Calculated properties

At the mTASK level, a (001)-oriented Ir1 Se1 Sn1 surface [No. 14] (8.9 Å thin film) shows a WF of 4.46 eV. At the LDA level, Cs2 F5 Mo1 O1 [No. 107] shows a highest spin magnetic moment among all atomic sites of 0.817 Bohr magnetons. According to PET-OMAD-S (machine-learned potential), Zr_W⁰ in O4 W1 Zr1 [No. 141] (24-atom supercell, referenced to the pure elements) has a formation energy E_f of -5.79 eV. According to PBEsol, Pd5AuCu4 [Amm2] has a V/N of 13.5 Å^3/atom. At the r²SCAN level, I_Se (site 1 of 3) in B1 Ba1 Se4 Y1 [No. 11] (sublattice concentration 1/16) shows a total spin moment m_s of the cell of 1 Bohr magnetons and a highest spin magnetic moment among all atomic sites of 0.268 Bohr magnetons. At the HSE12 level, HfTaPd6 [P63/mmc] shows a D(E) averaged from about 0.4 eV below to about 0.4 eV above E_F of 0.201 states/eV per atom. At the SG4 level, a (001)-oriented Ag1 La2 Ni1 Zn1 surface [No. 11] (6.9 Å thin film) shows a WF of 2.84 eV. At the PBEsol level, a (010)-oriented ordered In₀.₅Ga₀.₅P₀.₅Sb₀.₅ surface [No. 8] (4.2 Å thin film) shows an ionization potential (IP) of 5.12 eV. At the HSE06 level, V_Sn⁰ (7-fold site) in Pt3 Sn4 [No. 166] (supercell size: 28 atoms) shows a D(E) averaged from about 0.4 eV below to about 0.4 eV above E_F of 0.289 states/eV per atom. According to HSE06, the (110) surface of Ba4Sr3Ca2 [C2/m] (12.5 Å film) has a WF of 2.46 eV. At the r²SCAN level, Al1 Ta2 W1 [No. 123] shows a V/N of 16.8 Å^3/atom. At the r²SCAN level, Al5 Hf1 Rh2 [No. 139] shows a ΔH_f of -0.78 eV/atom. At the HISS+SOC level, Fe2 Ru4 Si3 Ti3 [No. 44] shows a harmonic mean of the directional hole effective masses of 0.325 mₑ and a ΔH_mix relative to TiFe₂Si (Fm3̄m) and TiRu₂Si (Fm3̄m) of 24.73 meV per atom. At the rev-vdW-DF2 level, a (100)-oriented Ga1 Ge2 Mg1 Sr1 surface [No. 119] (8.6 Å thin film) shows a D(E) averaged from about 0.2 eV below to about 0.2 eV above E_F of 0.450 states/eV per atom. At the r²SCAN+SOC level, Au substituting for Cu in AgCuNiSn [Ama2] (1 in 8) shows a D(E) averaged from about 0.4 eV below to about 0.4 eV above E_F of 0.418 states/eV per atom. At the HSE06 level, YSc3Pt4Ag4 [Cm] shows a computed energy band gap of 0.00 eV. At the r²SCAN+SOC level, Bi_Sn in Ca1 Ni4 Sn2 [No. 140] (sublattice concentration 1/8) shows a D(E) averaged from about 0.4 eV below to about 0.4 eV above E_F of 0.636 states/eV per atom. At the HSE06 level, a (112̄0)-oriented Ag3 Au1 In1 surface [No. 160] (7.4 Å thin film) shows a D(E) averaged from about 0.2 eV below to about 0.2 eV above E_F of 0.208 states/eV per atom. According to HSE06, As substituting for Te in CsRbTeSe [P3m1] (1 in 9) has a total spin moment m_s of the cell of 1 Bohr magnetons and a highest spin magnetic moment among all atomic sites of 0.323 Bohr magnetons. According to r²SCAN, As2 Mg1 Zr2 [No. 127] has a D(E) averaged from about 0.2 eV below to about 0.2 eV above E_F of 0.370 states/eV per atom. At the r²SCAN level, V_Ag⁰ in Ag1 As2 Au1 Ba2 [No. 187] (supercell size: 24 atoms) shows a D(E) averaged from about 0.4 eV below to about 0.4 eV above E_F of 0.208 states/eV per atom. According to PBEsol, a neutral Re-on-Sc antisite (next to 12 Re, 1 Sc and 3 U) in Sc3URe8 [P3m1] (36-atom cell, from the pure elements) has a formation energy E_f of 2.14 eV. According to HSE06, Co1 Ta8 [No. 139] has a D(E) averaged from about 0.2 eV below to about 0.2 eV above E_F of 0.744 states/eV per atom. According to PBEsol, V_Sc⁰ in Cu4 In2 Sc1 Ti1 [No. 123] (32-atom supercell, referenced to the pure elements) has a formation energy E_f of 2.64 eV.